ScGa2AlO6 in R3, -2.25% biaxial strain in the (0001) plane, other dimensions held by MACE-MPA-0 (machine-learned potential) => energy difference ΔE with respect to the unstrained lattice 17.19 meV atom⁻¹, ⟨σ∥⟩ (tension positive) -12.77 GPa
BaCaTi2O6 in No. 225, (110)-plane biaxial strain: +2% by DFT (PBEsol) => energy difference ΔE with respect to the unstrained lattice 10.64 meV atom⁻¹, ⟨σ∥⟩ (tension positive) 6.925 GPa
WMoSe4 in Pmmn, -4.5% uniaxial strain along [001] by PET-OMAD-S+D3(BJ) (machine-learned potential) => energy difference ΔE with respect to the unstrained lattice 23.97 meV atom⁻¹, applied uniaxial stress (σ > 0 for tension) -9.341 GPa
AlCu in No. 166, (0001)-plane biaxial strain: -3% by EAM (force field) => energy difference ΔE with respect to the unstrained lattice 27.97 meV atom⁻¹, ⟨σ∥⟩ (tension positive) -12.41 GPa
Mo4S4SeTe3 in No. 156, (0001)-plane biaxial strain: +1% by rev-vdW-DF2 => energy difference ΔE with respect to the unstrained lattice 2.592 meV atom⁻¹, ⟨σ∥⟩ (tension positive) 2.077 GPa
Ca2ZnO3 in No. 71, (001)-plane biaxial strain: +3.6% by rigid-ion Morse (force field) => energy difference ΔE with respect to the unstrained lattice 21.81 meV atom⁻¹, ⟨σ∥⟩ (tension positive) 7.534 GPa
PdNiGe2 in No. 31, +5.4% [100]/[001] shear strain by PET-OMat-S (machine-learned potential) => energy difference ΔE with respect to the unstrained lattice 7.782 meV atom⁻¹, σ_shear 2.987 GPa
ordered Mg0.25Zn0.75O in No. 6, (010) in-plane biaxial strain of +1.5%, no out-of-plane cell relaxation by rigid-ion Morse (force field) => energy difference ΔE with respect to the unstrained lattice 5.123 meV atom⁻¹, ⟨σ∥⟩ (tension positive) 4.499 GPa